DFT results

The carbon–gallium complex (CO–GaIn) in c-In2O3 (charge +3, spin 1/2, on the In site with 6 O at a mean 2.19 Å, about C1 symmetry, nucleus: In with 5 O at 2.09 to 2.20 Å, with the most spin) was studied in DD-PBE0 on HSE06 geometries (remark: probably depends on the cell's size), where its e²Qq/h of ¹¹⁵In equals 199 MHz and its Voronoi spin population of the atom equals 0.087 electrons.